Calculations on a (110)-oriented film of mercuric telluride (thickness ≈ 12 Å, Se substituted for the outermost Te) with DFT (PBEsol) yield an ionization energy of 5.08 eV.

Calculations on In$_2$GaAlO$_6$ (space group R3, #146) with DFT (PBE) yield a mean electron effective mass of 0.20 m_e.

Calculations on the (0 1 0) facet of YIn$_2$GaN$_4$ (space group Cm, #8) (3.6 Å slab) with r2SCAN meta-GGA yield a mean distance to the nearest neighbour of 1.954 Å, a distance between the film's outermost nuclei of 3.083 Å and a shortest distance between two atoms of 1.828 Å.

With DFT (PBEsol), we obtain for the (1 0 0) facet of Nb$_3$B$_2$ (space group P4/mbm, #127) (12.4 Å slab) a density of states within about 0.2 eV of the Fermi level of 0.520 states/eV per atom.

With PET-OMAD-S (machine-learned potential), we obtain for LaSn$_2$Pb (space group P4/mmm, #123) a formation energy of -0.51 eV/atom.

With DFT (PBE), we obtain for Mn$_3$Ir (space group P6$_3$/mmc, #194) (remark: doubtful: the run may have ended in a false, metastable or unconverged electronic or spin state) a density of states within about 0.4 eV of the Fermi level of 1.079 states/eV per atom.

With optB88-vdW, we obtain for the (11-20) surface of BaCaGa4P4 (space group P-3m1) (5.9 Å film) (remark: doubtful: it includes the strain energy of another functional's geometry) a surface energy of 0.96 J/m2.

With DFT (PBE), we obtain for Mn substituting for Cu in Mg2AgCuSb2 (space group R3m) (1 in 4) a lattice constant a of 4.542 Å, a lattice constant c of 22.29 Å, a mean distance from the doped site to its 8 nearest neighbours of 2.754 Å and a change in volume per atom of 0.529 %.